First-principles data

GaIn₂SeTe₂ (space group No. 44), (100)-oriented surface, 6.3 Å slab by DFT-HSE06 (remark: doubtful: it includes the strain energy of another functional's geometry) -> surface energy 0.30 J m⁻²
CuNaPRb (space group No. 11) by DFT-r2SCAN -> average volume per atom 26.0 Å3/atom
GaRh₃, (111)-oriented film, about 13 Å thick, with indium in place of the outermost gallium by rev-vdW-DF2 -> electron work function 5.02 eV
Rb2P3 (space group Fmmm) by DFT (LDA) -> calculated largest spacing between adjacent energy levels near the Fermi level 0.567 eV, calculated gap between the highest occupied and lowest unoccupied levels 0.567 eV
Al₇Cu₄NiO₁₆ (space group No. 10), far configuration by DFT-r2SCAN (remark: doubtful) -> density of electronic states g(E) within roughly 0.4 eV on either side of the Fermi level 0.295 states/eV per atom, degree of spin polarisation around E_F -93.79 %, total spin moment m_s of the cell 6 Bohr magnetons, max. atomic spin moment m_s 0.661 Bohr magnetons
Ca₇O₄PbPo₄ (space group No. 121) by DFT-PBEsol -> ΔH_f -1.98 eV per atom
Ca₂Pd₆Si (space group No. 166), (0001)-oriented surface, 15.1 Å slab by HISS (remark: doubtful: it includes the strain energy of another functional's geometry) -> surface energy 1.22 J m⁻²
PtSSe₃Zr (space group No. 8) by r2SCAN+D3(BJ) -> average volume per atom 23.1 Å3/atom
Al₅NiRh₆ (space group No. 65), (010)-oriented surface, 12.6 Å slab by DFT-HSE06 (remark: doubtful) -> electron work function 4.71 eV
Bi₄Sb₂Se₄Te₅ (space group No. 1), Pb replacing Sb (next to 4 Se and 2 Te), 1 of 4 replaced by r2SCAN+D3(BJ) -> ΔE_sub -0.47 eV
dinickel germanide (Ni₂Ge) (space group No. 194), Sn replacing Ge, 1 of 12 replaced by DFT-r2SCAN -> ΔE_sub 0.60 eV
CuMg₃Y₂ (space group No. 194), (101̄0)-oriented surface, 5.1 Å slab by r2SCAN+SOC (remark: doubtful) -> density of electronic states g(E) within roughly 0.2 eV on either side of the Fermi level 0.970 states/eV per atom